1. Ag2CuSiTe4 [I-4]: r2SCAN+rVV10 elastic constant (C16) -0.3 GPa
2. Mg4Ir2GaSi [P-6m2]: r²SCAN elastic constant (C11) 222 GPa, elastic constant (C12) 116 GPa, elastic constant (C13) 59.7 GPa, elastic constant (C33) 128 GPa, elastic constant (C44) 62.6 GPa
3. TiNbRh2 [P4/mmm, #123]: r²SCAN elastic constant (C11) 372 GPa, elastic constant (C12) 111 GPa, elastic constant (C13) 170 GPa, elastic constant (C33) 351 GPa, elastic constant (C44) 91.0 GPa, elastic constant (C66) 51.9 GPa
4. SrAg4Au2 [Cmmm, #65]: r²SCAN elastic constant (C11) 94.2 GPa, elastic constant (C12) 71.4 GPa, elastic constant (C13) 62.6 GPa, elastic constant (C22) 121 GPa, elastic constant (C23) 74.8 GPa, elastic constant (C33) 94.1 GPa